[r2SCAN] Al2RbCsS4 [C2, No. 5], uniaxial [010] strain of -2% (remark: without LO-TO splitting): highest phonon wavenumber at q = 0 (without LO–TO splitting) = 528 cm^-1
[PBEsol] Mg4CsAs3 [P4/mmm, No. 123] (remark: doubtful): static ε_r = 14.0
[LDA] ZrMo3CN3 [Amm2]: D(E) averaged from about 0.2 eV below to about 0.2 eV above E_F = 0.531 states/eV per atom
[HSE06+BSE] In4SiGe3O14 [R-3m]: n(589 nm) with excitonic effects = 2.064